Task: estimate the HSE06 hybrid DFT result for Au substituting for Cu (next to 6 Ag and 6 Cu) in Ag2Cu7 (R-3) (1 in 28).
Answer: density of states within about 0.4 eV of the Fermi energy 0.230 states/eV per atom